Computed values

Calculations on NaRh4As2Te (space group P4/mmm) with DFT-r2SCAN yield a bulk modulus B0 of 114 GPa.

With rev-vdW-DF2, we obtain for Ca2Pt3Ga (space group R-3m) a formation energy from the elements of -0.99 eV/atom.

With r2SCAN+rVV10, we obtain for Ca(OH)2 (space group P21/c) a calculated electronic band gap of 5.19 eV.

With DFT-PBE, we obtain for YCu5S4 (space group P2/m) a calculated minimum direct energy gap of 1.17 eV.